Na solute at the CSL-matched Cu(111)‖Ru(0001) interface, most stable solute site, one solute atom every 0.72 nm², 13:12 match of surface cells, rotated 16.1°, Ru strained -2.7% and -2.7% in-plane | r²SCAN (remark: an idealized interface, with no sites tried inside the Ru) | closest Na-Ru separation at the solute atom: 2.51 Å | closest Na-Cu separation at the solute atom: 2.57 Å | Bader charge of the sodium solute: 0.74 e | Voronoi cell volume of the Na solute: 13.6 Å^3